| Formula | System | Method | Remark | Initial-state O 1s core-level shift (CLS) from the mean O binding energy in the defect-free film [eV] | Initial-state O 1s core-level shift (CLS) from the same atom's binding energy in the pristine structure [eV] |
|---|---|---|---|---|---|
| a-InGaZnO₄ cooled at a rate of 3 × 10¹² K/s | O atom (bonded to 2 Ga and 2 Zn; 3.01 Å from the defect) at an O vacancy (charge 0; the missing O was bonded to 1 In and 2 Ga; nearest metals Ga at 1.5 Å, Ga at 1.7 Å, In at 2.4 Å, In at 3.2 Å and Ga at 3.6 Å) | r2SCAN | not checked against measurements; a learned potential made the glass; with the core hole its sign may differ | 0.71 | -0.12 |